First-principles data

## Sr2RuHfO6 (P4/mmm, No. 123)
GGA-PBE results
magnetization M: 0.2 μB per atom

## Si2Bi2O (I4/mmm), at 3 GPa
GGA-PBE results
ΔV/V_0: -6.912 %

## ScVAs2Br2 (Pm)
PBE+D3(BJ) results
shortest Sc–X distance (X in the first shell): 2.669 Å
longest Sc bond length in the first coordination shell: 2.701 Å

## La2MnCoSi2 (P-4m2, No. 115)
MACE-MPA-0 (machine-learned potential) results
cell volume per atom: 21 A^3/atom

## KLaTi2O6 (P4/mmm, No. 123)
DFT-LDA results
calculated energy band gap: 1.8 eV

## CdMnSSe (Cm, No. 8), +1.2% shear strain between [010] and [001]
HSEsol results
largest on-site spin moment: 4.400 μB

## NiCdTi2O6 (R3, No. 146)
GGA-PBEsol results
magnetization M: 0.2 μB per atom

## NaCuO (I4/mmm, No. 139), -3.6% biaxial strain in the (001) plane
GGA-PBE results
remark: doubtful
mean biaxial stress (tension positive): -5.062 GPa

## GeSi2O6 (C2, No. 5)
GLLB-SC results
conduction-band effective mass: 0.60 m0

## rhombohedral BiAlO3, +1.8% shear strain between [0001] and [1-100]
PET-OMAD-S (machine-learned potential) results
ΔE vs. the undeformed cell: 0.764 meV atom⁻¹
shearing stress: 1.188 GPa

## PbCuO2 (P4/nmm, No. 129)
DFT-LDA results
calculated energy band gap: 0.0 eV

## PbSi4C3Ge2 (R3m, No. 160)
DFT-LDA results
remark: doubtful: it includes the strain energy of another functional's geometry
E_form: 0.1 eV atom⁻¹